DFT results

- non-crystalline InGaZnO$_4$, O atom (bonded to 1 Ga and 3 Zn; 3.15 Å from the defect) at an O vacancy (charge 0; the missing O was bonded to 3 In and 1 Zn; nearest metals In at 1.7 Å, Zn at 1.7 Å, In at 2.3 Å, In at 2.6 Å and Ga at 3.6 Å): DFT (r2SCAN) (remark: such values missed their lab check; a learned potential made the glass) nuclear quadrupole coupling constant C_Q of ¹⁷O -2.84 MHz, EFG asymmetry parameter η 0.57